Calculated properties

At the revPBE+D3(BJ) level, a sheet of BP shows a calculated lowest direct bandgap of 0.922 eV.
At the HSE level, a two-dimensional crystal of Bi2Se3 (bismuth selenide) (ε_biax = +3% in plane) shows a calculated lowest direct bandgap of 1.653 eV.